Calculated properties

compound, symmetry, case, functional, remark, result
hexagonal titanium zinc indium oxide Ti₄ZnInO₂, P6̄m2, -, optB88-vdW, -, density of states within about 0.2 eV of the Fermi level 0.703 states/eV per atom
trigonal Hf₂TiS₂Se₄, P3m1, under biaxial strain of -4.5% in the (0001) plane, MGGAC, -, density of states within about 0.2 eV of the Fermi level 0.112 states/eV per atom
cubic nickel aluminum germanide NiAlGe, F4̄3m, at 4 GPa, HSE06, -, density of states within about 0.2 eV of the Fermi level 0.265 states/eV per atom; mean Fermi velocity 11.34 10⁵ m/s
LaPtGa3, I4mm, -, HSE06, -, density of states within about 0.2 eV of the Fermi level 0.346 states/eV per atom
NbCrN, P4/nmm, -, OFR2, -, density of states within about 0.2 eV of the Fermi level 0.379 states/eV per atom
trigonal Sn₃Ge₄C, P3m1, uniaxial strain ε = +2% along [0001], HSE03, doubtful, density of states within about 0.2 eV of the Fermi level 0.120 states/eV per atom
cubic Lu-Al compound Lu₃Al, Pm3̄m, at the lattice parameters of La₃Al, HSE06, -, density of states within about 0.2 eV of the Fermi level 0.777 states/eV per atom; mean Fermi velocity 4.997 10⁵ m/s
tetragonal Pt-Pd-Cu compound Pt₂PdCu₃, P4/mmm, -, GGA-PBEsol, -, density of states within about 0.2 eV of the Fermi level 0.995 states/eV per atom; shear modulus (Hill average) 61.62 GPa; Young's modulus (Hill average) 168.5 GPa; elastic constant C11 303.7 GPa; elastic constant C12 154.0 GPa; elastic constant C13 195.5 GPa